Simulation summary

formula & symmetry & case & theory & remark & ¹⁹⁷Au Fermi contact term a_iso [MHz] & gold-197 anisotropic hf parameter b (A∥ = a + 2b) [MHz] \\
\hline
elemental silicon & - & pair made of substitutional Au and substitutional Al, charge 0, spin 1, about C3v symmetry, nucleus: Au with 3 Si at 2.42 Å and 1 Al at 2.56 Å, part of the defect and with the most spin & hybrid DFT (HSE06) & transition-metal guests' couplings missed their lab check; the ground state is unsure; the orbital term is left out, and may be large & -46.4 & -10.4 \\
4H-SiC & P63mc & Au on Si's site, 4H polytype, charge -2, spin 1/2, on the hexagonal site of Si, about Cs symmetry, nucleus: Au with 4 C at 2.14 to 2.17 Å, part of the defect and with the most spin & PBEsol on HSE06 geometries & transition-metal guests' couplings missed their lab check; the orbital term is left out, and may be large & -29.9 & 18.9 \\